Computed values

DFT-r2SCAN predicts that FrWCl7 (P21) has a magnetic moment of 0.00 μB/atom.

DFT-r2SCAN predicts that RhPtZn₂ (No. 225) has a bulk modulus of 200 GPa.